Simulation summary

Formula & Symmetry & Case & Theory & Result \\
\hline
(10$\bar{1}$1) Ti$_8$Ta$_6$Al surface & R$\bar{3}$ & 11.8-Å-thick slab & DFT (PBEsol) & work function 3.58 eV \\
Ta$_4$V$_4$Ga$_3$Ge & P2/m & - & HSE06 hybrid DFT & energy of formation -0.34 eV per atom \\